| crystal | space group | case | functional | (ρλ)_c [10⁻¹⁶ Ω m²] |
|---|---|---|---|---|
| VTaNbC3 | I4mm | on the lattice of TiTaNbC3 | PBEsol | 21.82 |